At the DFT (PBEsol) level, RuNi7Ge4 (space group P-3m1) shows an average DOS within approximately ±0.4 eV of the Fermi level of 0.581 states/eV per atom.